DFT results

NbTaLiNaO6 in R3 by SevenNet-l3i5 (machine-learned potential) → bulk elastic modulus 97 GPa
Zn6S5Se in P3m1, neutral V_S (site 3 of 5), 36 atoms per supercell by PW91 → computed widest gap in the density of states around E_F 1.423 eV, computed gap between the highest occupied and lowest unoccupied levels 1.423 eV